Calculations on CH3Cl on the N/Ti-terminated (100) surface of TiN with rev-vdW-DF2 (remark: this method missed its lab check on binding energies) yield a harmonic Gibbs free energy of adsorption at 10 Pa and 200 °C of 0.63 eV, a harmonic Gibbs free energy of adsorption at 10 Pa and 300 °C of 0.84 eV and a harmonic Gibbs free energy of adsorption at 10 Pa and 400 °C of 1.05 eV.

Calculations on a surface Al atom (bonded to 3 O, and to C of the adsorbate; 0.4 Å above the adsorbate-free surface's top heavy atom; one of 2 alike) beside intact adsorbed AlMe2Cl on bare α-Al2O3(0001) (coverage 0.73 per nm²) with r²SCAN+rVV10 yield a minimum Al–O bond length of 1.71 Å, an Al-O bond length (max) of 1.79 Å and a substrate–adsorbate bond distance d(Al–C) of 2.11 Å.

Calculations on the reaction O-H* + Ru(dmpd)2 → O-Ru(dmpd)* + Hdmpd (Ru(dmpd)2 = bis(2,4-dimethylpentadienyl)ruthenium) on amorphous TiO2 with 4.1 OH per nm² (1.46 nm² cell) with rev-vdW-DF2//r²SCAN+rVV10 (remark: not checked against measurements; one patch of a glass that a learned potential made) yield a ΔE_rxn (separated reactants → adsorbed products) of -1.24 eV, an energy of the separated products relative to the separated reactants of 0.57 eV and a desorption energy of the gaseous by-product of 1.80 eV.

Calculations on the reaction Si(OH)3-OSiH3 + HO2⁻ (aq, Si-O cleavage, anion O-O bond kept, SiO2 cluster model) (3 additional explicit water molecules, 1 M etchant, associative mechanism) with ωB97M-V/C-PCM//B3LYP-D4 (remark: this method missed its lab check) yield a relative Gibbs energy of the pre-reactive complex (25 °C, separated reactants as zero) of -22.3 kJ mol⁻¹, a G(TS1) − G(separated reactants) for Si–O formation at 25 °C of 13.2 kJ mol⁻¹, a ΔG(separated reactants → intermediate adduct) at 25 °C of -4.7 kJ mol⁻¹, a G_rel(TS2) at 25 °C (Si–O bond rupture, isolated reactants = 0) of 37.8 kJ mol⁻¹ and a relative Gibbs energy of the post-reaction complex (25 °C, separated reactants as zero) of -3.5 kJ mol⁻¹.

Calculations on the reaction C2H5* → CH3* + CH2* on Si-terminated TaSi2(10-12) with r²SCAN+rVV10//rev-vdW-DF2 (remark: the same calculation in rev-vdW-DF2 missed its lab check) yield a barrier height from the adsorbed reactant to the transition state of 1.87 eV.

With r2SCAN meta-GGA, we obtain for an O atom (bonded to 1 In, 1 Ga and 2 Zn at 1.88 to 2.29 Å) in melt-quenched amorphous InGaZnO4 (quench rate 3 K/ps) (non-defective cell, melt-quench realization 3) (remark: such values missed their lab check; a learned potential made the glass) a ¹⁷O quadrupole coupling constant (C_Q) of 3.70 MHz and an electric-field-gradient (EFG) asymmetry η of 0.49.

With r²SCAN+rVV10, we obtain for Hf0.5Zr0.5O2 (Pca2₁) doped with Te at 12.5% of the cation sublattice (σ = 0, Hf14Zr14Te4O64 SQS (one configuration), monodomain, direction 1 = longest axis, direction 3 = +P defined from the fluorite structure) (remark: not checked against measurements) a piezoelectric coefficient d31 of -3.5 pm/V, a piezoelectric coefficient d32 of -1.3 pm/V, a piezoelectric coefficient d15 of -4.4 pm/V and a piezoelectric coefficient d24 of 7.5 pm/V.

With DFT (PBEsol), we obtain for the band of the antisymmetric C-H stretch of CH3 bonded to N (the lower in wavenumber of 2 such; 3 modes per cell) at the reacting site after the step N-H* + Hf(NEtMe)4 → N-Hf(NEtMe)3* + HNEtMe on alpha-cristobalite SiO2 (101) surface carrying 4.9 × 10¹⁴ NH2/cm² (1.6 nm² surface cell) (remark: one of several forms of this termination; the product may have lower forms) an average bond length for the stretching mode of 1.112 Å.

Calculations on the Si–O bond-breaking step in the wet etching of SiO2 (modeled by the Si(OH)2F-OSi(OH)3 cluster) by CH3COOH(aq) (3 additional explicit water molecules, 1 M etchant, associative mechanism) with ωB97M-V/SMD//B3LYP-D4 (remark: this method missed its lab check) yield an electronic energy of the reactant complex relative to the isolated reactants of -68.0 kJ mol⁻¹, a ΔE‡_el (separated reactants → TS1, Si-O bond formation) of -43.4 kJ mol⁻¹, an electronic energy ΔE of the first intermediate (an adduct) with the separated reactants as zero of -48.6 kJ mol⁻¹, a second-step (H transfer) transition-state electronic energy relative to the reactants at infinite separation of -5.7 kJ mol⁻¹, an INT2 (adduct) electronic energy relative to infinitely separated reactants of -11.1 kJ mol⁻¹ and an electronic energy of the third saddle point (Si-O breaking) relative to the separated-reactant limit of -5.6 kJ mol⁻¹.

Calculations on the ZnO (0001) facet (wurtzite, fluorinated, bridging F density 5.6 nm⁻²) after an areal HF uptake of 0.9 nm⁻² (1.08 nm² supercell) with HSE06//r²SCAN+rVV10 (remark: a rebuilt layer, which a real surface needn't reach; the polar slab has an unscreened field) yield a vacuum level offset between the modified and unmodified surfaces (modified minus unmodified), referenced to the bulk-like region of the slab of -0.21 eV.

With B3LYP-D4/C-PCM, we obtain for the second transition state in the aqueous cleavage of the Si-N bond of Si(NHSiH3)F2-NHSiH3 (a cluster model of silicon nitride) by acid hydrolysis with H3O⁺ (3 further explicit waters, etchant at 1 mol/L, associative path; at this point: H transfer) a Si–N distance to the leaving group of 1.868 Å and a magnitude of the unstable-mode frequency of 480 cm-1.

With optB88-vdW//rev-vdW-DF2, we obtain for the decomposition of adsorbed Al(acac)Cl2 to adsorbed Al(acac)Cl plus one Cl adatom on the Al/Co termination of CoAl(110) (acac: acetylacetonate) (remark: the same calculation in rev-vdW-DF2 missed its lab check; the saddle has no imaginary mode on a rigid slab) a barrier height from the adsorbed reactant to the transition state of 0.29 eV and a transition-state energy referenced to the vapor-phase reactant of -1.71 eV.

With DFT (PBEsol), we obtain for layered hexagonal Al0.67Sc0.33N doped with 8.33 cat% B, held flat (+1% biaxial strain relative to the wurtzite phase's (0001) plane, one Al28Sc16B4N48 SQS cell) (remark: not checked against measurements) an a-axis lattice constant of 3.284 Å and a c-axis lattice constant of 4.509 Å.

With HSE06 hybrid DFT, we obtain for a dangling bond on a Si atom back-bonded to two Si atoms and one Ge atom near the interface of nitrided SiO2 with Si0.75Ge0.25(110) pseudomorphically strained to Si (1.0 Å into the Si0.75Ge0.25 from interface 2, Fermi level at the VBM of Si0.75Ge0.25, against H2 molecules) (remark: one site in one model; not checked against measurements) an E_form(q = +1) with respect to the H-passivated site of 1.29 eV, an E_form(q = 0) with respect to the H-passivated site of 1.16 eV and an E_form(q = -1) with respect to the H-passivated site of 1.81 eV.

With r²SCAN+rVV10, we obtain for (Zn, Si)-codoped w-AlN with Zn on 16.7% and Si on 16.7% of cation sites (stress-free, Al32Zn8Si8N48 SQS supercell, one configuration) a cell volume normalised by the number of cation sites of 20.77 Å^3, a c/a axial ratio of 1.613 and a mean internal coordinate u of 0.3793.

Calculations on Co on Nb's site in NbC [Fm-3m] (rich limits set by the pure elements or spontaneous vacancies, ignoring other compounds) with r2SCAN meta-GGA (remark: not checked against measurements) yield a Co impurity formation energy in the Nb-rich limit, referenced to bulk Co of 2.23 eV and a Co impurity formation energy in the C-rich limit, referenced to bulk Co of 2.16 eV.

With DFT (PBEsol), we obtain for wurtzite-type Al0.83Sc0.17N with lanthanum substituted on 12.5% of the cation sites (zero stress, single Al34Sc8La6N48 SQS, homogeneous polarization switching via the nonpolar h-BN-like phase) (remark: not checked against measurements) an energy barrier to polarisation reversal, ΔE_b of 152.7 meV per formula unit, an energy of the polarization-reversed state with respect to the starting state, for a fixed dopant arrangement of 3.0 meV per formula unit and a P_sp (half the switching charge along c) of 111.1 μC/cm2.

With ωB97X-D3(BJ), we obtain for gaseous NbS⁺ (triplet, cation of: niobium monosulfide) a zero-point energy of 0.039 eV and a vibrational frequency (harmonic) of 636 cm-1.

With r2SCAN meta-GGA, we obtain for interstitial B at the (011) twin boundary in C54 TiSi2 (one solute atom per 1.13 nm², with a the shortest axis and c the longest) (remark: not checked against measurements; the fracture surfaces are metastable) a Rice-Wang change in cleavage work per impurity atom (negative when embrittling), impurity left in place on cleavage of -0.55 eV, a change in work of separation per unit area (solute left in its as-cleaved position) of -0.08 J m⁻² and a segregation energy to the free surface from an interstitial site in bulk TiSi2, solute left where cleavage leaves it (negative if bound) of -0.64 eV.

Calculations on a vacancy on O's site in wurtzite BeO [P63mc] (neutral, averaged over directions) with r²SCAN + T-matrix and Boltzmann transport (remark: this method missed its lab check; a lower structure may have been missed; this charge state may not be the stable one) yield a defect concentration for a 10% reduction in lattice thermal conductivity at 300 K of 1.6e+19 cm⁻³ and a defect concentration for a 50% reduction in lattice thermal conductivity at 300 K of 2.2e+20 cm⁻³.

Calculations on perovskite SrTiO3 with 3 Y for Sr and 3 Al for Ti in 8 formula units (one quasi-random cell, stress-free) with r²SCAN+rVV10 (remark: not checked against measurements) yield an energy of formation from the perovskites, 0.625 SrTiO3 + 0.375 YAlO3 of 189.2 meV per formula unit.

With scalar-relativistic LDA, we obtain for the Zn–Ta pair (neutral atoms, isolated) (lowest-lying state found, central collision (b = 0), energy in the centre-of-mass frame) (remark: not checked against measurements; lacks spin-orbit coupling, which matters here) a minimum internuclear distance at a collision energy of 1 eV of 2.015 Å, a minimum internuclear distance at a collision energy of 3 eV of 1.856 Å, a minimum internuclear distance at a collision energy of 10 eV of 1.611 Å, a minimum internuclear distance at a collision energy of 30 eV of 1.359 Å and a minimum internuclear distance at a collision energy of 100 eV of 1.093 Å.

Calculations on the wet chemical oxidation of the Ge-Si bond in SiGe (cluster model Ge(SiH3)(OH)2-SiH3) by aqueous Cl2 (one-step oxidation, [etchant] = 1 M, 3 extra explicit H2O) with PBE0-D3(BJ)/SMD//B3LYP-D4 (remark: this method missed its lab check; ωB97M-V's barriers for Ge and SiGe are far above those from measured etch rates) yield a Gibbs energy of activation at 25 °C taken as the largest increase from the reactants or any preceding minimum of 55.4 kJ mol⁻¹ and a base-10 logarithm of the per-bond Eyring rate in s⁻¹ at 25 °C and an etchant concentration of 1 mol L⁻¹ of 3.1.

With scalar-relativistic r²SCAN, we obtain for the Si–Ru pair (neutral atoms, isolated) (lowest-energy state found, with respect to the isolated atoms) (remark: not checked against measurements) a potential energy of interaction with the atoms 1.1 Å apart of 58.89 eV, a potential energy of interaction with the atoms 1.2 Å apart of 35.16 eV, a potential energy of interaction with the atoms 1.3 Å apart of 20.56 eV, a potential energy of interaction with the atoms 1.4 Å apart of 11.43 eV, a potential energy of interaction with the atoms 1.5 Å apart of 5.309 eV and a potential energy of interaction with the atoms 1.6 Å apart of 1.294 eV.